## (010)-oriented Cu2CdGeSSe3 surface (Cm), t_film = 12.0 Å
r2SCAN+D3(BJ) results
ionisation energy: 5.45 eV

## Ru3Co7Cu4 (P3m1), copper-site palladium (next to 3 Co, 6 Cu and 3 Ru), doped with 8.33% palladium
GGA-PBEsol results
D(E) averaged from about 0.4 eV below to about 0.4 eV above EF: 0.957 states/eV per atom
spin polarization near EF: -29.82 %
total magnetic moment per cell: 31.9 Bohr magnetons
maximum spin magnetic moment on a single atom: 1.688 Bohr magnetons

## LiBaP (P-6m2), neutral Li vacancy, 54-atom cell, from the pure elements
r2SCAN+D4 results
defect formation enthalpy ΔHf: 1.82 eV

## (001)-oriented Ti2Rh surface (I4/mmm), t_film = 9.7 Å
HSE06 results
D(E) averaged from about 0.2 eV below to about 0.2 eV above EF: 1.007 states/eV per atom

## NbNiB2 (Pnma)
HSE06 results
D(E) averaged from about 0.4 eV below to about 0.4 eV above EF: 0.265 states/eV per atom

## vanadium ditelluride (P-3m1)
HSE03 results
maximum spin magnetic moment on a single atom: 1.938 Bohr magnetons

## Zr2Pt3Se10 (P-3m1), selenium-site antimony (site 4 of 5), substituted fraction x = 1/30
HSE06+D3(BJ) results
substitution energy: 2.28 eV

## Ba2Ta2O7 (Cmcm)
HSE06 results
theoretical largest Eg near the Fermi energy: 4.406 eV
theoretical E_gap (HOMO-LUMO): 4.406 eV

## CaYS2 (R-3m), calcium-site tantalum, substituted fraction x = 1/7
HSE06 results
substitution energy: 4.28 eV

## (101)-oriented Zr5Ti4Ir4 surface (I4/m), t_film = 11.9 Å
r²SCAN results
theoretical band-gap energy: 0.00 eV

## AgZnGa, (11-20) thin film, thickness ~9 Å, Li replacing the outermost Ag atoms
r²SCAN results
D(E) averaged from about 0.2 eV below to about 0.2 eV above EF: 0.300 states/eV per atom

## Ir3Ni7 (C2/m)
r²SCAN results
shortest interatomic distance d_min: 2.503 Å

## Na4MoN2O2 (P-1), oxygen-site fluorine (4-fold site), substituted fraction x = 1/8
LDA results
remark: doubtful: it includes the strain energy of another functional's geometry
substitution energy: 0.58 eV

## (101)-oriented Ru4CoAl5 surface (P4/mmm), t_film = 11.6 Å
MACE-MPA-0 (machine-learned potential) results
specific surface energy: 2.63 J/m²

## In5GaP4Sb2 (Cm), indium-site aluminum (site 2 of 5), substituted fraction x = 1/15
HSE12s+SOC results
theoretical largest Eg near the Fermi energy: 0.384 eV
theoretical E_gap (HOMO-LUMO): 0.384 eV

## (10-10)-oriented CaMgPt2Al2 surface (P-3m1), t_film = 11.4 Å
r²SCAN results
work function: 4.35 eV